r²SCAN ΔSCF run on amorphous In-Zn oxide (In:Zn = 5:1), In atom (neighbours O at 2.10, 2.16, 2.16, 2.21, 2.22 and 2.35 Å; nearest metal In at 2.95 Å; 2.31 Å from the defect) at an O vacancy (charge +2; the missing O was bonded to 4 In; nearest metals In at 2.3 Å, In at 2.7 Å, In at 2.7 Å, In at 2.9 Å and In at 3.5 Å) (remark: not checked against measurements; a learned potential made the glass; includes a lasting rearrangement of the glass; without the cell's charged background, about 0.2 eV higher per unit of positive charge) finished: In 3d BE shift vs. mean In BE of the defect-free film = 0.03 eV
HSE06 on r²SCAN geometries run on non-crystalline In–Ga–Zn oxide with [In]:[Ga]:[Zn] = 2:3:1, O atom (bonded to 2 In, 1 Ga and 1 Zn; 3.36 Å from the defect) at interstitial H (charge -1; as a hydroxyl; nearest metals In at 2.6 Å, Ga at 2.6 Å, In at 2.7 Å, Ga at 2.8 Å and In at 2.8 Å) (remark: such values missed their lab check; a learned potential made the glass; metals trap two of the electrons, and in HSE06 such forms are almost never as stable as charge +1; includes a lasting rearrangement of the glass) finished: C_Q(¹⁷O) = -4.99 MHz
ωB97M-V/SMD//B3LYP-D4 run on HO2⁻ oxidation of the Si-Si bond in Si(OH)3-Si(GeH3)3, a cluster model of SiGe, in water, 3 further explicit waters, etchant at 1 mol/L, multistep oxidation (remark: this method missed its lab check) finished: in vacuo electronic energy contribution to the free energy of activation at 25 °C = 7.8 kJ mol⁻¹, implicit solvation term in ΔG‡ (25 °C) = 36.0 kJ mol⁻¹, ZPE contribution to ΔG‡ at 25 °C = -4.1 kJ mol⁻¹, thermal enthalpy contribution to the Gibbs free energy of activation at 25 °C = -0.8 kJ mol⁻¹, entropy correction (-TΔS) to the Gibbs activation energy at 25 °C = 2.9 kJ mol⁻¹
LAK ΔSCF on r²SCAN geometries run on amorphous In-Ga-Zn oxide (In:Ga:Zn = 3:1:1), O atom (of a hydroxyl; neighbours Ga at 1.88 Å (which has 4 O), Ga at 2.02 Å (5 O); H at 0.975 Å; 0.97 Å from the defect) at interstitial H (charge -1; as a hydroxyl; nearest metals Ga at 2.4 Å, Ga at 2.4 Å, In at 3.0 Å, In at 3.0 Å and Zn at 3.3 Å) (remark: a learned potential made the glass; metals trap two of the electrons, and in HSE06 such forms are almost never as stable as charge +1; includes a lasting rearrangement of the glass; without the cell's charged background, about 0.2 eV higher per unit of positive charge) finished: O 1s BE shift vs. mean O BE of the defect-free film = 1.29 eV